Simulation summary

PET-MAD-S 1.6 (machine-learned potential) gives neutral N in an interstitial position (Nᵢ) in TiTaAl₄ [Cmcm] (36-atom cell, μi = μi(pure element)) a formation enthalpy of -0.76 eV.
HSE gives a neutral Pd-on-Sr antisite (Pd_Sr) (16-fold site) in Sr₃Pd₈Au [C2/m] (36-atom cell, μi = μi(pure element)) (remark: doubtful: it includes the strain energy of another functional's geometry) a formation enthalpy of 2.69 eV.
GGA-PBEsol gives a neutral Si-on-Li antisite in Li2SrSiO4 [I-42m] (32-atom cell, from the pure elements) a formation enthalpy of 5.14 eV.
r²SCAN predicts that a neutral S vacancy defect (Vac_S) (site 1 of 4) in NbMoS₂Se₂ [Pm] (24-atom cell, μi = μi(pure element)) (remark: doubtful: it includes the strain energy of another functional's geometry) has a formation enthalpy of 3.52 eV.
HSE predicts that a neutral Ta vacancy (site 1 of 2) in Ta2WMoSe8 [P1] (24-atom cell, from the pure elements) (remark: doubtful: it includes the strain energy of another functional's geometry) has a formation enthalpy of 5.21 eV.
PET-OMat-S (machine-learned potential) predicts that a neutral Mn-on-Cu antisite (Mn_Cu) in Mn₃CuAl₄ [P4/mmm] (32-atom cell, μi = μi(pure element)) has a formation enthalpy of 0.05 eV.
vdW-DF3-opt1 gives neutral H in an interstitial position (Hᵢ) in CaPb₄S₅ [I4/m] (40-atom cell, μi = μi(pure element)) (remark: doubtful: it includes the strain energy of another functional's geometry) a formation enthalpy of 1.23 eV.
LDA predicts that a neutral Sb vacancy defect (Vac_Sb) in In₄As₃Sb [P4̄m2] (32-atom cell, μi = μi(pure element)) (remark: doubtful: it includes the strain energy of another functional's geometry) has a formation enthalpy of 2.48 eV.
r²SCAN gives a neutral vanadium-on-Ta antisite in TaVPt₆ [P4/mmm] (32-atom cell, μi = μi(pure element)) a formation enthalpy of 0.53 eV.
r²SCAN predicts that a neutral Te vacancy defect (Vac_Te) (site 3 of 5) in Mg₂Cd₄SeTe₅ [Pmm2] (24-atom cell, μi = μi(pure element)) has a formation enthalpy of 2.66 eV.
HSE predicts that a neutral Te vacancy defect (Vac_Te) (site 3 of 4) in a sheet of ReTe₂ (Te-rich environment, 36 atoms per supercell) has a formation enthalpy of 2.71 eV.
MS-B86bl gives a neutral Ta self-interstitial (Taᵢ) in Ta₃RuSe₈ [Cm] (24-atom cell, μi = μi(pure element)) (remark: doubtful: it includes the strain energy of another functional's geometry) a formation enthalpy of 0.70 eV.